DFT results

At the r2SCAN level, Cr solute in Al3Ru2 (space group I4/mmm, tetragonal) (element-rich limits at μi = μi(pure element) or where a vacancy formation energy reaches zero, other compounds neglected) (remark: this method missed its lab check; this route is in doubt) shows an equilibrium activation energy of diffusion by Ru vacancies, from its most stable site (Ru-rich) of 6.74 eV, an equilibrium activation energy of diffusion by Al vacancies, from its most stable site (Ru-rich) of 2.87 eV, an equilibrium activation energy of diffusion by Ru vacancies, from its most stable site (Al-rich) of 3.80 eV and an equilibrium activation energy of diffusion by Al vacancies, from its most stable site (Al-rich) of 6.31 eV.
At the ωB97X-D3(BJ) level, the reactant complex of the gas-phase oxidative addition NbHCp2 + SiH2Cl2 → NbH(SiH2Cl)Cp2Cl (in the S = 1 spin state) shows an entropy at 298 K and 1 bar relative to the separated reactants of -148.1 J/(mol K), a total Hirshfeld charge on the first reactant's atoms of 0.07 e and a net spin population on the first reactant's atoms of 1.97.
At the HSE06 level, a missing Zn atom in TeZn (total spin moment of 0 μB in the 0 charge state and 1 μB in the -1 charge state) (remark: the spin is unsure) shows a mass-weighted displacement ΔQ between the charge states (0/-1) of 13.89 amu^½ Å and a largest displacement of an atom between the charge states (0/-1) of 0.69 Å.
According to RPBE//rev-vdW-DF2, SiCl4 on Si-terminated tetragonal WSi2(112) with 6.4 preadsorbed Br atoms per nm² (cell cross-section 1.24 nm^2) (remark: the same calculation in rev-vdW-DF2 missed its lab check on clean surfaces; the surface itself rearranges; the layer rearranges into a lower form than its reference; the layer has a lower arrangement that the search missed) has an adsorption energy (negative if bound) of 0.14 eV and a change in adsorption energy from the clean surface (positive if weaker) of -0.09 eV.